Relaxed structures from a DFT study of MoO2Cl2 adsorbed on GaN(10-10), with one OH on each top Ga and one H on each top N

They can include metastable forms and reference structures, such as a clean host or a free molecule. Learned potentials proposed many of the starting structures, and made any amorphous part.

A slab (Cl2Ga48H24MoN48O14), relaxed in r2SCAN+rVV10 with the first 66 atoms held:
137
Lattice="10.8451 0 0 -4.9375 9.0948 0 0 0 35" pbc="T T F"
H 3.904 1.335 5
H 6.695 2.85 5.001
H -1.358 4.366 5.001
H 1.434 5.881 5.001
H 4.227 7.397 5
H -3.826 8.913 5
O 1.875 0.175 5.474
O 4.667 1.692 5.474
O 7.458 3.207 5.474
O -0.595 4.723 5.474
O 2.197 6.238 5.474
O 4.99 7.754 5.474
H 8.355 1.286 6.27
H 0.302 2.801 6.27
H 3.094 4.317 6.27
H 5.886 5.833 6.27
H -2.167 7.349 6.27
H 0.626 8.865 6.27
Ga 1.416 0.73 7.147
Ga 4.208 2.245 7.147
Ga 7 3.761 7.147
Ga -1.053 5.277 7.147
Ga 1.739 6.793 7.147
Ga 4.531 8.308 7.147
N 8.535 0.926 7.213
N 0.482 2.442 7.213
N 3.275 3.957 7.213
N 6.067 5.473 7.213
N -1.986 6.989 7.213
N 0.806 8.505 7.213
Ga 6.812 0.773 8.089
N 3.098 0.956 8.089
Ga -1.241 2.288 8.089
N 5.89 2.471 8.09
Ga 1.551 3.804 8.089
N -2.163 3.987 8.09
Ga 4.343 5.32 8.089
N 0.629 5.503 8.089
Ga -3.71 6.836 8.089
N 3.421 7.019 8.089
Ga -0.918 8.352 8.089
N -4.632 8.535 8.089
Ga 0.002 0.001 9.917
N 7.124 0.199 9.915
Ga 2.794 1.516 9.917
N -0.929 1.715 9.915
Ga 5.586 3.032 9.918
N 1.863 3.231 9.915
Ga -2.467 4.548 9.918
N 4.656 4.747 9.915
Ga 0.325 6.064 9.917
N -3.397 6.262 9.915
Ga 3.117 7.58 9.917
N -0.605 7.778 9.915
Ga 5.424 0.001 10.837
N 1.702 0.199 10.839
Ga 8.216 1.518 10.838
N 4.494 1.715 10.839
Ga 0.163 3.033 10.837
N 7.285 3.231 10.84
Ga 2.955 4.549 10.837
N -0.767 4.746 10.839
Ga 5.747 6.064 10.838
N 2.025 6.262 10.839
Ga -2.306 7.58 10.837
N 4.817 7.778 10.839
Ga 1.397 0.759 12.67
N 8.518 0.956 12.674
Ga 4.191 2.273 12.671
N 0.469 2.472 12.664
Ga 6.983 3.789 12.672
N 3.263 3.988 12.666
Ga -1.071 5.307 12.67
N 6.05 5.501 12.666
Ga 1.721 6.824 12.674
N -2.002 7.018 12.664
Ga 4.511 8.339 12.674
N 0.793 8.537 12.674
Ga 6.821 0.756 13.606
N 3.097 0.955 13.589
Ga -1.229 2.276 13.586
N 5.891 2.47 13.592
Ga 1.559 3.793 13.578
N -2.161 3.988 13.589
Ga 4.35 5.309 13.583
N 0.629 5.504 13.593
Ga -3.703 6.824 13.578
N 3.42 7.022 13.604
Ga -0.913 8.335 13.586
N -4.632 8.536 13.593
Ga -0.002 0.019 15.422
Ga 2.785 1.532 15.413
N -0.914 1.717 15.41
Ga 5.582 3.039 15.417
N 1.871 3.234 15.4
Ga -2.475 4.564 15.414
N 4.658 4.742 15.416
Ga 0.312 6.076 15.422
N 7.441 6.258 15.4
Ga 3.108 7.596 15.438
N -0.615 7.767 15.409
N 7.125 0.198 15.452
N 1.725 0.168 16.293
N 4.505 1.685 16.273
N 7.305 3.204 16.273
Ga 2.966 4.533 16.32
N -0.754 4.71 16.293
Ga 5.755 6.048 16.32
N 2.033 6.23 16.296
N 4.84 7.754 16.296
Ga 8.248 1.508 16.365
Ga 0.189 3.006 16.354
Ga -2.297 7.544 16.353
Ga 0.477 9.064 16.365
H 1.549 0.524 17.238
H 4.368 2.013 17.235
H 7.105 3.498 17.235
H -0.957 5.052 17.238
H 1.877 6.545 17.26
H 4.661 8.057 17.26
O 8.863 1.056 18.013
O 0.811 2.532 18.001
O 3.362 3.915 18.016
O 6.059 5.378 18.016
O -2.233 6.765 18.001
O 0.52 8.304 18.014
H 2.576 3.476 18.395
H 6.854 5.798 18.397
H 0.11 2.212 18.582
H -1.579 7.18 18.577
H 8.235 1.153 18.736
H 0.777 8.886 18.736
Cl 5.845 2.553 19.221
Cl 3.603 6.688 19.294
Mo 4.711 4.643 19.744
O 3.568 3.96 20.767
O 5.907 5.229 20.767

A slab (Cl2Ga48H24MoN48O14), relaxed in r2SCAN+rVV10 with the first 66 atoms held:
137
Lattice="10.8451 0 0 -4.9375 9.0948 0 0 0 35" pbc="T T F"
H 3.904 1.335 5
H 6.695 2.85 5.001
H -1.358 4.366 5.001
H 1.434 5.881 5.001
H 4.227 7.397 5
H -3.826 8.913 5
O 1.875 0.175 5.474
O 4.667 1.692 5.474
O 7.458 3.207 5.474
O -0.595 4.723 5.474
O 2.197 6.238 5.474
O 4.99 7.754 5.474
H 8.355 1.286 6.27
H 0.302 2.801 6.27
H 3.094 4.317 6.27
H 5.886 5.833 6.27
H -2.167 7.349 6.27
H 0.626 8.865 6.27
Ga 1.416 0.73 7.147
Ga 4.208 2.245 7.147
Ga 7 3.761 7.147
Ga -1.053 5.277 7.147
Ga 1.739 6.793 7.147
Ga 4.531 8.308 7.147
N 8.535 0.926 7.213
N 0.482 2.442 7.213
N 3.275 3.957 7.213
N 6.067 5.473 7.213
N -1.986 6.989 7.213
N 0.806 8.505 7.213
Ga 6.812 0.773 8.089
N 3.098 0.956 8.089
Ga -1.241 2.288 8.089
N 5.89 2.471 8.09
Ga 1.551 3.804 8.089
N -2.163 3.987 8.09
Ga 4.343 5.32 8.089
N 0.629 5.503 8.089
Ga -3.71 6.836 8.089
N 3.421 7.019 8.089
Ga -0.918 8.352 8.089
N -4.632 8.535 8.089
Ga 0.002 0.001 9.917
N 7.124 0.199 9.915
Ga 2.794 1.516 9.917
N -0.929 1.715 9.915
Ga 5.586 3.032 9.918
N 1.863 3.231 9.915
Ga -2.467 4.548 9.918
N 4.656 4.747 9.915
Ga 0.325 6.064 9.917
N -3.397 6.262 9.915
Ga 3.117 7.58 9.917
N -0.605 7.778 9.915
Ga 5.424 0.001 10.837
N 1.702 0.199 10.839
Ga 8.216 1.518 10.838
N 4.494 1.715 10.839
Ga 0.163 3.033 10.837
N 7.285 3.231 10.84
Ga 2.955 4.549 10.837
N -0.767 4.746 10.839
Ga 5.747 6.064 10.838
N 2.025 6.262 10.839
Ga -2.306 7.58 10.837
N 4.817 7.778 10.839
Ga 1.396 0.757 12.672
N 8.523 0.958 12.667
Ga 4.192 2.277 12.669
N 0.464 2.47 12.666
Ga 6.982 3.791 12.675
N 3.259 3.988 12.663
Ga -1.074 5.306 12.671
N 6.057 5.507 12.674
Ga 1.722 6.822 12.67
N -2.007 7.017 12.673
Ga 4.514 8.338 12.671
N 0.794 8.535 12.665
Ga 6.823 0.761 13.585
N 3.101 0.957 13.585
Ga -1.235 2.277 13.591
N 5.891 2.471 13.595
Ga 1.558 3.789 13.582
N -2.165 3.994 13.605
Ga 4.35 5.306 13.583
N 0.628 5.501 13.588
Ga -3.702 6.82 13.608
N 3.421 7.021 13.59
Ga -0.908 8.34 13.575
N -4.632 8.531 13.595
Ga 10.829 0.016 15.42
N 7.13 0.2 15.411
Ga 2.791 1.54 15.408
N 9.912 1.715 15.414
Ga 5.579 3.049 15.423
N 1.863 3.229 15.403
Ga -2.473 4.559 15.437
N 4.658 4.742 15.398
Ga 0.325 6.074 15.411
Ga 3.112 7.594 15.418
N -0.598 7.774 15.399
N -3.39 6.265 15.468
N 1.713 0.185 16.261
N 4.513 1.681 16.297
N 7.302 3.2 16.304
N -0.743 4.719 16.303
N 2.048 6.226 16.279
Ga -2.286 7.595 16.329
N 4.83 7.746 16.294
Ga 0.507 9.075 16.329
Ga 8.233 1.487 16.367
Ga 0.187 2.993 16.357
Ga 2.975 4.512 16.35
Ga 5.737 6.03 16.379
H 1.529 0.531 17.209
H 4.287 2.008 17.243
H 7.092 3.54 17.248
H 1.852 6.566 17.226
H 4.648 8.097 17.241
H -0.904 5.02 17.267
O 8.425 0.778 18.028
O 0.359 2.3 18.022
O 3.157 3.811 18.011
O 5.841 5.203 18
O 0.709 8.274 17.967
O -1.747 7.204 18.088
H -0.797 7.472 18.194
H 9.151 1.192 18.514
H 1.118 2.662 18.5
H 3.916 4.213 18.456
H 1.308 8.73 18.572
H 6.123 5.829 18.678
O -4.148 7.792 18.837
O 2.808 0.588 19.096
Mo -2.765 8.252 19.731
Cl -1.343 6.836 20.878
Cl -3.732 8.97 21.659

A slab (Cl2Ga48H24MoN48O14), relaxed in r2SCAN+rVV10 with the first 66 atoms held:
137
Lattice="10.8451 0 0 -4.9375 9.0948 0 0 0 35" pbc="T T F"
H 3.904 1.335 5
H 6.695 2.85 5.001
H -1.358 4.366 5.001
H 1.434 5.881 5.001
H 4.227 7.397 5
H -3.826 8.913 5
O 1.875 0.175 5.474
O 4.667 1.692 5.474
O 7.458 3.207 5.474
O -0.595 4.723 5.474
O 2.197 6.238 5.474
O 4.99 7.754 5.474
H 8.355 1.286 6.27
H 0.302 2.801 6.27
H 3.094 4.317 6.27
H 5.886 5.833 6.27
H -2.167 7.349 6.27
H 0.626 8.865 6.27
Ga 1.416 0.73 7.147
Ga 4.208 2.245 7.147
Ga 7 3.761 7.147
Ga -1.053 5.277 7.147
Ga 1.739 6.793 7.147
Ga 4.531 8.308 7.147
N 8.535 0.926 7.213
N 0.482 2.442 7.213
N 3.275 3.957 7.213
N 6.067 5.473 7.213
N -1.986 6.989 7.213
N 0.806 8.505 7.213
Ga 6.812 0.773 8.089
N 3.098 0.956 8.089
Ga -1.241 2.288 8.089
N 5.89 2.471 8.09
Ga 1.551 3.804 8.089
N -2.163 3.987 8.09
Ga 4.343 5.32 8.089
N 0.629 5.503 8.089
Ga -3.71 6.836 8.089
N 3.421 7.019 8.089
Ga -0.918 8.352 8.089
N -4.632 8.535 8.089
Ga 0.002 0.001 9.917
N 7.124 0.199 9.915
Ga 2.794 1.516 9.917
N -0.929 1.715 9.915
Ga 5.586 3.032 9.918
N 1.863 3.231 9.915
Ga -2.467 4.548 9.918
N 4.656 4.747 9.915
Ga 0.325 6.064 9.917
N -3.397 6.262 9.915
Ga 3.117 7.58 9.917
N -0.605 7.778 9.915
Ga 5.424 0.001 10.837
N 1.702 0.199 10.839
Ga 8.216 1.518 10.838
N 4.494 1.715 10.839
Ga 0.163 3.033 10.837
N 7.285 3.231 10.84
Ga 2.955 4.549 10.837
N -0.767 4.746 10.839
Ga 5.747 6.064 10.838
N 2.025 6.262 10.839
Ga -2.306 7.58 10.837
N 4.817 7.778 10.839
Ga 1.397 0.756 12.67
N 8.516 0.953 12.667
Ga 4.193 2.275 12.672
N 0.465 2.468 12.659
Ga 6.981 3.79 12.674
N 3.266 3.991 12.667
Ga -1.073 5.307 12.672
N 6.05 5.502 12.67
Ga 1.723 6.825 12.674
N -1.999 7.02 12.665
Ga 4.512 8.336 12.675
N 0.795 8.537 12.67
Ga 6.822 0.758 13.598
N 3.1 0.953 13.585
Ga 9.609 2.273 13.579
N 5.889 2.473 13.603
Ga 1.555 3.791 13.561
N -2.163 3.987 13.593
Ga 4.355 5.309 13.595
N 0.63 5.506 13.596
Ga -3.701 6.824 13.585
N 3.42 7.02 13.61
Ga -0.907 8.335 13.586
N -4.633 8.535 13.592
Ga -0.002 0.01 15.424
N 7.128 0.198 15.435
Ga 2.784 1.522 15.409
N 9.917 1.707 15.398
Ga 5.581 3.05 15.432
N 1.86 3.222 15.378
Ga 8.364 4.566 15.422
N 4.655 4.748 15.435
Ga 0.314 6.077 15.426
N -3.393 6.264 15.4
Ga 3.116 7.598 15.442
N -0.594 7.777 15.415
N 1.725 0.162 16.281
N 4.499 1.697 16.288
Ga 0.176 3.009 16.306
N 7.302 3.199 16.301
Ga 2.947 4.527 16.289
N -0.752 4.708 16.285
N 2.037 6.234 16.315
N 4.842 7.744 16.308
Ga 8.241 1.498 16.364
Ga 5.78 6.035 16.383
Ga -2.285 7.547 16.352
Ga 0.491 9.085 16.356
H 1.585 0.512 17.235
H 7.101 3.58 17.235
H 4.293 1.96 17.257
H -0.913 5.017 17.25
H 1.85 6.51 17.286
H 4.671 8.107 17.252
O 8.855 0.992 18.003
O 0.627 2.381 17.967
O 3.078 3.845 17.998
O 6.135 5.327 18.006
O -2.115 6.856 18.024
O 0.816 8.523 18.055
H -0.138 2.007 18.435
H 6.864 5.791 18.441
H -1.319 7.142 18.487
H 8.175 0.754 18.642
H 0.374 9.053 18.727
O 3.052 1.434 19.046
Mo 2.279 3.18 19.484
Cl 0.752 5.016 19.5
H 2.787 0.747 19.668
O 3.261 3.715 20.716
Cl 0.792 1.973 20.876
